pristine (100) surface of TiN, reaction [C7H6O]* + Mo(CO)6 → [C7H6O]Mo(CO)5* + CO at a full inhibitor layer of benzaldehyde (bound by benzaldehyde → benzaldehyde*; 2.2 per nm²), A = 1.78 nm², P = 10 Pa / transition-state theory on optB88-vdW//r²SCAN+rVV10 (remark: not checked against measurements; a higher saddle may lie on the way; its electronic state is in doubt; no saddle was found; the products lie above the transition state; with estimated vibrations) / log10 of the reaction probability per collision (250 °C): -6.4